Compound	Symmetry	Method	V/N [Å³ per atom]
TaCu	R-3m	PET-MAD-S 1.6 (machine-learned potential)	15